Calculated properties

W₂C(101)/Mo₂C(101), fit 2
functional: r2SCAN+rVV10
work of interfacial separation: 7.09 J/m2
shortest nearest-neighbor distance across the interface: 2.09 Å
contact potential difference (CPD): -0.181 eV

FePd(001)/hexagonal GaN(112̄0)
functional: r2SCAN+rVV10
remark: this method failed a lab check: work of separation
work of interfacial separation: 2.31 J/m2

I41md NbAs(101) on P63mc AlN(10-10)
functional: r2SCAN+rVV10
remark: this method failed a lab check: work of separation
work of interfacial separation: 1.68 J/m2

Ti(101̄1)/ZnSe(110)
functional: r2SCAN+rVV10
remark: this method failed a lab check: work of separation
work of interfacial separation: 2.37 J/m2

P63/mmc TaS2(0001) on Pm-3m TmTl(100), fit 3
functional: r2SCAN+rVV10
work of interfacial separation: 3.40 J/m2
shortest nearest-neighbor distance across the interface: 2.50 Å
contact potential difference (CPD): 2.62 eV

Sr(0001)/monoclinic MoO₂(010), fit 3
functional: r2SCAN+rVV10
work of interfacial separation: 2.40 J/m2
shortest nearest-neighbor distance across the interface: 2.31 Å
contact potential difference (CPD): -3.26 eV

Ru(101̄0)/NaCl(100)
functional: r2SCAN+rVV10
remark: this method failed a lab check: work of separation
work of interfacial separation: 0.610 J/m2

Im-3m Ta(110) on Fm-3m CdF2(111)
functional: r2SCAN+rVV10
remark: this method failed a lab check: work of separation
work of interfacial separation: 2.28 J/m2

WC(101̄0)/Ta(100)
functional: r2SCAN+rVV10
work of interfacial separation: 5.21 J/m2
shortest nearest-neighbor distance across the interface: 2.07 Å
contact potential difference (CPD): 1.41 eV

YNi₂(100)/cubic C(100), fit 2
functional: r2SCAN+rVV10
remark: this method failed a lab check: work of separation
work of interfacial separation: 4.22 J/m2

Ni₃C(101̄4)/Li₃Sb(110)
functional: r2SCAN+rVV10
remark: this method failed a lab check: work of separation
work of interfacial separation: 2.20 J/m2

CuTe(001)/NaCl(100)
functional: r2SCAN+rVV10
remark: this method failed a lab check: work of separation
work of interfacial separation: 0.245 J/m2